Calculated properties

When RuCp2 adsorbate on the bare Rh(111) surface (coverage 1.01 per nm², intact) is calculated with rev-vdW-DF2 (remark: partly dissociated, with a bond stretched by over 18%; at best metastable, as a reacted form is lower in r2SCAN+rVV10), the shortest adsorbate–surface Ru–Rh distance is 2.48 Å.